DFT results

Within r2SCAN+rVV10, a surface Ta atom (bonded to 5 N, and to O of the adsorbate; 0.7 Å below the adsorbate-free surface's top heavy atom) beside intact adsorbed H2O on distorted form of the adsorbate-free c-TaN(100) surface (coverage = 0.65/nm2) (remark: the thin slab distorts; the surface is metastable, as it has a lower form; at best metastable, as a reacted form is lower) is found to have a min. Ta-N bond distance of 2.21 Å, a largest bond length d(Ta–N) of 2.29 Å and a Ta–O bond length to the adsorbate of 2.26 Å.